Simulation summary

We ran r2SCAN on HSE06 geometries on Ga incorporated on the Al sublattice next to Ti incorporated on the Al sublattice (Ga$_{\mathrm{Al}}$–Ti$_{\mathrm{Al}}$) in 2H-AlN (charge 0, spin 1/2, about C1 symmetry, nucleus: Al with 4 N at 1.88 to 1.90 Å, 3.0 Å from the atom with the most spin) (remark: the isotropic part lacks core polarization) and found that its isotropic ²⁷Al hyperfine coupling a is 11.7 MHz and its axial ²⁷Al hyperfine coupling b (A∥ = a + 2b) is 0.57 MHz.